Simulation summary

ScPt₂In₂ [P-3m1, No. 164], (11-20) face; r2SCAN+rVV10; vacuum work function 4.18 eV
ZrTiInN [P-3m1, No. 164], (01-11) face; r²SCAN; vacuum work function 3.89 eV